Simulation summary

trigonal C4H12Cl9NW3 (P-3m1) / r2SCAN+rVV10 / W-projected spin moment magnitude from a calculation with spin-orbit coupling 0.60 Bohr magnetons
AgMnSbCl6 (P-31c) / r2SCAN+U+rVV10 / Mn-projected spin moment magnitude from a calculation with spin-orbit coupling 4.49 Bohr magnetons